formula; space group; functional; result
CuZn2F8; C2/m; HSE06; calculated energy gap for one spin direction 3.54 eV
C8H10Br2N6O2Zn; P-1; r²SCAN + spin-orbit coupling; "magnitude of the valence-band spin splitting 0.00 meV; k-linear spin-splitting coefficient of the valence band 0.00 eV Å; conduction band spin-splitting energy 0.00 meV; spin-splitting strength α in the conduction band 0.00 eV Å"
Ni6Sn2Si; P-62m; r2SCAN; "unscreened Drude plasma frequency ħω_p 3.36 eV; smallest principal Drude plasma energy ħω_p 3.12 eV; first (lowest) plasmon energy 16.65 eV; plasmonic FOM (−Re ε/Im ε) at 633 nm 0.19; solar absorptance at zero transmittance 43 %; daylight transmittance of a 10 nm film 23 %"
BaGeSe2; Pmc21; r²SCAN+rVV10; "pressure coefficient of the band gap dE_g/dP -11.0 meV/GPa; calculated bandgap volume deformation potential α_V 0.43 eV; calculated dE_g^dir/d ln V 1.08 eV; bulk modulus B 38.9 GPa"
BeBrCl; Ima2; r²SCAN+rVV10; ΔH_f -1.4 eV per atom
Ba3InGa2O8; C2/m; r2SCAN; ΔH_f -2.4 eV per atom
YHf4Rh5; P4/mmm; r2SCAN; "density of states at the Fermi level with spin-orbit coupling 0.65 per eV per atom; spin-orbit-corrected cohesive energy E_coh 6.36 eV per atom"
CsCuCm2S4; Cmcm; r²SCAN+rVV10; calculated smallest direct gap 1.29 eV
Gd2O2Se; P63/mmc; r2SCAN; "shortest Gd–O distance 2.32 Å; shortest Gd–Se distance 3.01 Å"
MgNiIrAl; F-43m; r2SCAN; "Ni 3d orbital occupancy per atom 9.0; normalized first moment of the occupied Ni 3d projected density of states about E_F -2.17 eV; Ir 5d orbital occupancy per atom 8.5; normalized first moment of the occupied Ir 5d projected density of states about E_F -3.12 eV; Al 3p orbital occupancy per atom 2.6; normalized first moment of the occupied Al 3p projected density of states about E_F -4.11 eV"
Ta3Fe5B2; P4/mbm; r2SCAN; "density of states at the Fermi level with spin-orbit coupling 0.29 per eV per atom; spin-orbit-corrected cohesive energy E_coh 6.06 eV per atom"
La(CN2)F; P21/m; r²SCAN shifted to the HSE06 gap; "refractive index n (λ → ∞) 2.00; high-frequency relative permittivity 4.01; refractive index at a wavelength of 589 nm 2.05; birefringence Δn at long wavelengths 0.544; double refraction for 589 nm light 0.602; Abbe value 27"